formula	space group	system	theory	remark	C_Q(⁴⁷Ti) [MHz]	EFG asymmetry parameter η
rutile TiO2	P42/mnm	Tc on Ti's site, charge 0, spin 3/2, about D2h symmetry, nucleus: Ti with 6 O at 1.92 to 1.99 Å, 3.57 Å from the atom with the most spin, mean of 4 alike	HSE06	not checked against measurements	-17.0	0.22